Calculated properties

BLYP run on Ru2Pt(010) (space group Immm), 9.6 Å slab finished: electron work function = 4.5 eV
PBE run on InAlN2(11-20) (space group R3m), 9.9 Å slab finished: conduction band minimum below the vacuum level = 4.2 eV
WC run on WAu7 (space group Im-3m) (remark: doubtful) finished: density of states within about 0.4 eV of the Fermi energy = 1.014 states/eV per atom
PBE run on PbSiGe2 (space group Pmn21), (010) surface, 8.5 Å film finished: surface energy = 0.5 J/m²